First-principles data

interfacial diffusion of C at the Cu(111)/W(110) coincidence interface (10:8 surface unit cells, twist angle 5.3°, in-plane strain in W of -0.3% and -2.3%) was studied in DFT (PBEsol) (remark: the same calculation in r2SCAN missed its lab check; an idealized interface), where its relative stability of substitutional C (energy above the lowest-energy C state there) equals 0.87 eV and its relative energy of interstitial C, referenced to the most stable C state there equals 0.00 eV.

C diffusion along the Σ13 (510)[001] STGB in bcc Mo was studied in DFT (r2SCAN) (remark: this method missed its lab check), where its relative stability of substitutional C (energy above the lowest-energy C state there) equals 1.83 eV and its relative energy of interstitial C, referenced to the most stable C state there equals 0.00 eV.